Calculated properties

According to HSE06+D3, BiB3S6 in R3 has a calculated E_g^dir of 3.00 eV, a calculated E_g (with SOC) of 2.54 eV, a density of 3.43 g/cm^3 and a formation energy ΔE_cp relative to the most competing phases of 60 meV per atom.

According to DFT-HSE06, Ag3VO4 in P1 has a calculated E_g^dir of 3.03 eV.